{"compound": "gaseous Zn(GeH3)Cl", "system": "name: chloro(germyl)zinc", "method": "ωB97M-V//ωB97X-D3(BJ)", "energy change on structural relaxation of the cation after vertical ionization [eV]": -0.62}